Calculated properties

ferroelectric NaNO2 | r²SCAN | n(N 2p) per atom summed over filled states 2.5 | normalized first moment of the occupied N 2p projected density of states about the VBM -5.84 eV | n(O 2p) per atom summed over filled states 4.5 | normalized first moment of the occupied O 2p projected density of states about the VBM -3.63 eV
K3AsS3 (P2_13, no. 198) | r²SCAN+rVV10 | electron effective mass for density of states calculations 20 m_0 | effective density of states at the conduction band edge at room temperature 2.2e+21 cm⁻³ | energy separation to the next conduction band 0.00 eV | hole effective mass mp* 13 m_0 | mh* (DOS) 16 m_0 | hole effective density of states (Nv) at room temperature 1.5e+21 cm⁻³
V2Pd9Zn (P4/mmm, no. 123) | r²SCAN (remark: metallic, and in good metals electrons carry most of the heat) | Pugh's ratio B/G 2.68 | longitudinal sound velocity vL 5.00 km s⁻¹ | transverse sound velocity 2.50 km s⁻¹ | average elastic wave velocity vm 2.80 km s⁻¹ | T_Debye 342 K | minimum lattice thermal conductivity κ_min 0.93 W/(m·K)
La2CuPtO6 (P2_1/c, no. 14) | r²SCAN+U | Cu quadrupolar coupling constant CQ (absolute value) 114 MHz | frequency of the uppermost Cu NQR line 56.8 MHz
CaNiSi4O10 (P2, no. 3) | HSE06 | calculated E_gap 3.6 eV
Bi2(SeO3)2(SeO4) (C2/c, no. 15) | r²SCAN | Vzz at the Bi nucleus -28.0 ×10²¹ V/m² | Bi quadrupolar asymmetry parameter ηQ 0.28 | Bi quadrupolar coupling constant CQ (absolute value) 286 MHz | frequency of the uppermost Bi NQR line 47.3 MHz
(O2)ZrF5 (Cmmm, no. 65) | r²SCAN+rVV10 | mean Bader basin volume V_Bader of Zr 9.1 Å^3 | mean Bader basin volume V_Bader of O 13.1 Å^3 | mean Bader basin volume V_Bader of F 14.3 Å^3
Sr2Au4In5 (Immm, no. 71) | r²SCAN | resistivity–mean free path product along the worst axis 18.0 ×10⁻¹⁶ Ω m²
YAlF6 (Fm-3m) | r²SCAN | compression modulus 100 GPa
Hf4MnSb2 (I4/mcm, no. 140) | r²SCAN | average Bader charge of Hf 1.13 e | average Bader charge of Mn -1.67 e | average Bader charge of Sb -1.41 e
Y6TcO12 (R-3, no. 148) | r²SCAN | n(Y 4d) per atom summed over filled states 1.2 | normalized first moment of the occupied Y 4d projected density of states about the VBM -3.28 eV | n(Tc 4d) per atom summed over filled states 4.3 | normalized first moment of the occupied Tc 4d projected density of states about the VBM -5.24 eV | n(O 2p) per atom summed over filled states 4.9 | normalized first moment of the occupied O 2p projected density of states about the VBM -2.85 eV
L10 VIr (P4/mmm) | r²SCAN+SOC | magneto-crystalline anisotropy energy density K_MCA 2.05 MJ/m³ | magnetocrystalline anisotropy energy 0.35 meV per magnetic atom